Simulation summary

[PET-OMAD-S (machine-learned potential)] cubic SrTiO3, +2% uniaxial deformation along [001]: elastic strain energy = 3.853 meV/atom, longitudinal stress in uniaxial tension (+) or compression (−) = 5.155 GPa
[PBEsol] ZrTaC2 (#123), +4.5% shear, axes [001] and [110] (remark: without LO-TO splitting): maximum zone-center phonon frequency (no LO-TO splitting) = 640 cm-1
[rSCAN] Sn5Pb7Si4 (#156): volume per atom = 34 Å3/atom
[PBEsol] Al3NP2 (#156): volume per atom = 17 Å3/atom